At the PBEsol level, SnZnNa2SeS3 [Cm] (remark: doubtful) shows a total (electronic + ionic) dielectric constant of 7.8. According to PBEsol, MgCa2Te3 [P-3m1] has a total (electronic + ionic) dielectric constant of 14.9. At the PBEsol level, Mg2Be2STe3 [P-4m2] shows a total (electronic + ionic) dielectric constant of 10.4. At the PBEsol level, InSbO3 [R3m] (under 3 GPa) shows a total (electronic + ionic) dielectric constant of 10.4. At the r2SCAN level, Cd3MgSeTe3 [Pmm2] shows a total (electronic + ionic) dielectric constant of 9.7. According to PBEsol, BeZnTe2 [Cm] has a total (electronic + ionic) dielectric constant of 10.1. According to PBEsol, Mg3ZnSeTe3 [Pmm2] has a total (electronic + ionic) dielectric constant of 8.9. According to r2SCAN, Lu2BiAsO8 [C2] (on the lattice of Lu2BiSbO8) has a total (electronic + ionic) dielectric constant of 16.4. At the PBEsol level, Ca2SrBaO2Se2 [P3m1] shows a total (electronic + ionic) dielectric constant of 10.2. According to PBEsol, GeZr2O6 [Cm] has a total (electronic + ionic) dielectric constant of 22.4. According to r2SCAN, PtRbO6Cl [P312] (under uniaxial strain of +0.5% in the [0001] direction) has a total (electronic + ionic) dielectric constant of 8.4. At the r2SCAN level, CaMgIn4O8 [Pm] shows a total (electronic + ionic) dielectric constant of 14.1.